DFT results

r²SCAN on r²SCAN+rVV10 geometries gives an I atom (in I3Si; bonded to Si, and to Hf of the surface; one of 2 alike) of reacted SiI4 (split into I3Si (on Hf and O) and I (on Hf)) on bare monoclinic HfO2(-111) (coverage 0.76 per nm²) (remark: other products may be lower) a Bader charge of I (ground state) of -0.49 e, a Bader charge of I (with the core hole, counting its charge) of 0.11 e and an adsorbate's gain of Bader electrons with the core hole (which overstates the charge transfer) of 0.17.
r²SCAN on r²SCAN+rVV10 geometries gives an I atom (bonded to Si, and to Zr of the surface; accepting 2 H bonds from O) of intact adsorbed SiH2I2 on hydroxylated m-ZrO₂(1̄11) slab with 4.5 bridge-bonded OH per nm² of surface (surface coverage 0.75 nm⁻²) (remark: at best metastable, as a reacted form is lower; a bond of the surface opens) a Bader charge of I (ground state) of -0.58 e, a Bader charge of I (with the core hole, counting its charge) of 0.07 e and an adsorbate's gain of Bader electrons with the core hole (which overstates the charge transfer) of 0.22.
r²SCAN gives I diffusing interstitially in TaC (Fm3̄m, cubic) (at the rate-limiting saddle point for three-dimensional migration, I adjacent to 4 C and 4 Ta, while at equilibrium I replaces one C and pushes it off its site) a Bader charge of I of 0.27 e and a Bader volume of I of 15.2 Å³.
r²SCAN on r²SCAN+rVV10 geometries gives an I atom (in H2ISi; bonded to Si, and to Cu of the surface) of reacted SiH2I2 (split into H2ISi (on Cu and O) and I (on Cu)) on bare (111) face of Cu₂O (surface coverage 0.81 nm⁻²) (remark: another termination may be more stable; the surface is metastable, as it has a lower form; includes a rearrangement of the slab; other products may be lower) a Bader charge of I (ground state) of -0.42 e, a Bader charge of I (with the core hole, counting its charge) of 0.10 e and an adsorbate's gain of Bader electrons with the core hole (which overstates the charge transfer) of 0.35.
r²SCAN predicts that the bound I–vacancy pair, with the vacancy on the Si site, in IrSi (Pnma, orthorhombic) (I coordinated by 6 Ir and 4 Si) has a Bader charge of I of 0.33 e and a Bader volume of I of 18.3 Å³.